Calculated properties

crystal	symmetry	method	result
PdHfSc₂	#123	vdW-DF3-opt2	computed band gap 0.00 eV
InSH	#187	WC	density of states within about 0.2 eV of the Fermi level 0.309 states/eV per atom; mean Fermi velocity 5.419 10⁵ m/s
AlHf₄TiC₂	#187	MACE-MPA-0 (machine-learned potential)	lowest optical phonon at the zone centre (negative if imaginary) 42.64 cm⁻¹
Pd₂Ba₂SiGe₅	#38	OFR2	computed band gap 0.00 eV